DFT results

[transition-state theory on rev-vdW-DF2//r2SCAN+rVV10 (no better than guessing on published processes)] clean Mo(110) vs. a-Si3N4, σ(NH2) = 4.3 nm⁻², σ(NH) = 4.3 nm⁻², initial uptake of MoCl5 after the inhibitor butanoic acid (100 Pa; a layer with a one-molecule gap in each cell wherever it stays), partial pressure of the precursor: 10 Pa (remark: this method missed its lab check on sticking probabilities; first steps on ideal surfaces, not a film's selectivity; one patch of a glass that a learned potential made; the slab has a lower form; this approach missed its lab check on selectivity; uptake on Si3N4 is rough): log10 of the uptake rate on Mo(110) over that on Si3N4 (250 °C) = 11.2